Simulation summary

We ran PBEsol on GeO<sub>7</sub>PSn<sub>3</sub> (space group Pmm2) (far pair) (remark: doubtful: it includes the strain energy of another functional's geometry) and found that its pair interaction energy E<sub>int</sub> (negative values indicate attraction) is 0.400 eV.

When HMoO<sub>5</sub>W (space group Cm) (close pair) is calculated with PBE+rVV10L+U (remark: doubtful: it includes the strain energy of another functional's geometry), the pair interaction energy E<sub>int</sub> (negative values indicate attraction) is -0.028 eV.

We ran PBEsol on Al<sub>6</sub>Ga<sub>2</sub>N<sub>7</sub>Si (space group Fmm2) (close pair) and found that its pair interaction energy E<sub>int</sub> (negative values indicate attraction) is -3.976 eV.

When AsGe<sub>11</sub>Si<sub>4</sub> (space group Cm) (middle pair) is calculated with CHGNet 0.3.0 (machine-learned potential), the pair interaction energy E<sub>int</sub> (negative values indicate attraction) is 0.021 eV.

When Al<sub>2</sub>B<sub>9</sub>GeSb<sub>12</sub> (space group P3m1) (middle pair) is calculated with PBE+D3(BJ) (remark: doubtful: it includes the strain energy of another functional's geometry), the pair interaction energy E<sub>int</sub> (negative values indicate attraction) is -1.121 eV.

We ran PBEsol on Al<sub>2</sub>Ge<sub>21</sub>Si<sub>13</sub>Sn<sub>6</sub> (space group Cm) (close pair) and found that its pair interaction energy E<sub>int</sub> (negative values indicate attraction) is 0.338 eV.

When B<sub>5</sub>Mo<sub>9</sub>P (space group C2/m) (far pair) is calculated with LDA (remark: doubtful: it includes the strain energy of another functional's geometry), the pair interaction energy E<sub>int</sub> (negative values indicate attraction) is -0.098 eV.

When AlSn<sub>7</sub>Te<sub>8</sub> (space group I4/mmm) (far pair) is calculated with rSCAN (remark: doubtful: it includes the strain energy of another functional's geometry), the pair interaction energy E<sub>int</sub> (negative values indicate attraction) is 0.546 eV.

When Y2Sc2Si2O9F (space group P1) (middle pair) is calculated with PW91 (remark: doubtful: it includes the strain energy of another functional's geometry), the pair interaction energy E<sub>int</sub> (negative values indicate attraction) is 0.469 eV.

When Cl<sub>2</sub>Se<sub>16</sub>Sn<sub>9</sub> (space group C2/m) (close pair) is calculated with r²SCAN+D3(BJ) (remark: doubtful), the pair interaction energy E<sub>int</sub> (negative values indicate attraction) is 0.132 eV.

When MgCdZn4O5Cl (space group P1) (close pair) is calculated with PBEsol (remark: doubtful), the pair interaction energy E<sub>int</sub> (negative values indicate attraction) is 0.661 eV.

When As<sub>2</sub>In<sub>7</sub>Sb<sub>6</sub>Sn (space group Cm) (far pair) is calculated with optB88-vdW (remark: doubtful: it includes the strain energy of another functional's geometry), the pair interaction energy E<sub>int</sub> (negative values indicate attraction) is 0.411 eV.

When C<sub>27</sub>In<sub>2</sub>Si<sub>25</sub> (space group R3m) (far pair) is calculated with SevenNet-l3i5 (machine-learned potential), the pair interaction energy E<sub>int</sub> (negative values indicate attraction) is -0.171 eV.

We ran LDA on Mo<sub>2</sub>N<sub>15</sub>Ti<sub>10</sub>Zr<sub>3</sub> (space group C2/m) (far pair) (remark: doubtful: it includes the strain energy of another functional's geometry) and found that its pair interaction energy E<sub>int</sub> (negative values indicate attraction) is 0.010 eV.

We ran PBEsol on an atomically thin sheet of PS<sub>5</sub>Se<sub>6</sub>W<sub>6</sub> (middle pair) (remark: doubtful: it includes the strain energy of another functional's geometry) and found that its pair interaction energy E<sub>int</sub> (negative values indicate attraction) is -0.050 eV.

We ran r2SCAN on P<sub>2</sub>S<sub>13</sub>Zn<sub>15</sub> (space group P1) (far pair) (remark: doubtful) and found that its pair interaction energy E<sub>int</sub> (negative values indicate attraction) is -0.104 eV.

We ran CHGNet 0.3.0 (machine-learned potential) on NNbO<sub>7</sub>TaY<sub>2</sub> (space group P1) (close pair) and found that its pair interaction energy E<sub>int</sub> (negative values indicate attraction) is -0.840 eV.

We ran PBEsol on Si7P (space group Amm2) (middle pair) and found that its pair interaction energy E<sub>int</sub> (negative values indicate attraction) is 0.095 eV.

When C<sub>8</sub>NSi<sub>9</sub> (space group Cm) (close pair) is calculated with optB88-vdW (remark: doubtful: it includes the strain energy of another functional's geometry), the pair interaction energy E<sub>int</sub> (negative values indicate attraction) is 0.130 eV.

When K<sub>4</sub>NO<sub>11</sub>Sb<sub>2</sub>Ta<sub>2</sub> (space group P4mm) (middle pair) is calculated with PET-OMat-S (machine-learned potential), the pair interaction energy E<sub>int</sub> (negative values indicate attraction) is -0.061 eV.

When an atomically thin sheet of BC<sub>8</sub> (close pair) is calculated with SevenNet-0 (machine-learned potential), the pair interaction energy E<sub>int</sub> (negative values indicate attraction) is 0.871 eV.

We ran PBE on B2Si13Sn15 (space group Cm) (close pair) (remark: doubtful) and found that its pair interaction energy E<sub>int</sub> (negative values indicate attraction) is 0.250 eV.

We ran vdW-DF on Ga<sub>7</sub>InSb<sub>8</sub> (space group P-4m2) (far pair) (remark: doubtful: it includes the strain energy of another functional's geometry) and found that its pair interaction energy E<sub>int</sub> (negative values indicate attraction) is 0.005 eV.

We ran LAK on As<sub>15</sub>Te (space group C2/m) (close pair) (remark: doubtful: it includes the strain energy of another functional's geometry) and found that its pair interaction energy E<sub>int</sub> (negative values indicate attraction) is -0.301 eV.

When CdPd<sub>7</sub>Si<sub>4</sub> (space group Cm) (middle pair) is calculated with PBE (remark: doubtful: it includes the strain energy of another functional's geometry), the pair interaction energy E<sub>int</sub> (negative values indicate attraction) is -0.843 eV.

We ran r²SCAN+SOC on Th4Al7Zn (space group P2/m) (far pair) (remark: doubtful: it includes the strain energy of another functional's geometry) and found that its pair interaction energy E<sub>int</sub> (negative values indicate attraction) is 0.001 eV.

We ran PET-OMAD-S+D3(BJ) (machine-learned potential) on PS<sub>5</sub>Se<sub>2</sub>W<sub>4</sub> (space group Cm) (far pair) and found that its pair interaction energy E<sub>int</sub> (negative values indicate attraction) is 0.134 eV.

We ran PET-OMat-S (machine-learned potential) on Ga<sub>12</sub>SbSe<sub>3</sub>Te<sub>8</sub> (space group P31m) (middle pair) (remark: doubtful: it includes the strain energy of another functional's geometry) and found that its pair interaction energy E<sub>int</sub> (negative values indicate attraction) is 0.099 eV.

We ran PBE+D3(BJ) on Pt<sub>2</sub>S<sub>7</sub>SbSn<sub>2</sub> (space group P3m1) (far pair) (remark: doubtful) and found that its pair interaction energy E<sub>int</sub> (negative values indicate attraction) is 0.859 eV.

When C<sub>16</sub>Hf<sub>9</sub>P<sub>2</sub>Si<sub>9</sub> (space group Cm) (close pair) is calculated with LDA (remark: doubtful: it includes the strain energy of another functional's geometry), the pair interaction energy E<sub>int</sub> (negative values indicate attraction) is 2.552 eV.

When Al<sub>2</sub>Ga<sub>12</sub>Li<sub>21</sub> (space group P1) (middle pair) is calculated with PET-MAD-S 1.6 (machine-learned potential), the pair interaction energy E<sub>int</sub> (negative values indicate attraction) is -0.003 eV.

We ran revTPSS on IMg<sub>6</sub>Te<sub>7</sub>Zn<sub>2</sub> (space group Cm) (far pair) (remark: doubtful: it includes the strain energy of another functional's geometry) and found that its pair interaction energy E<sub>int</sub> (negative values indicate attraction) is -0.886 eV.